Compound; Symmetry; Method; Modulus of rigidity [GPa]; Elastic modulus [GPa]; expt.
Ca₄N₂Cl; #166; r²SCAN; 17; 46; -
La₂NS; #227; r²SCAN; 53; 136; -
LuO₂H; #31; r²SCAN; 67; 169; -
TaSiAs; #62; r²SCAN; 116; 282; -
SnAgSbTe₃; #156; r²SCAN; 15; 41; -
SiO₂; #217; r²SCAN; 24; 51; "SiO2 (amorphous, fused quartz): Young's modulus = 73 GPa; SiO2 (amorphous, vitreous): shear modulus = 31 GPa (298 K)"
Zr₅ScMg₆N₁₂; #10; r²SCAN; 124; 304; -
Pt₂Pd₄Ni; #139; r²SCAN; 74; 198; -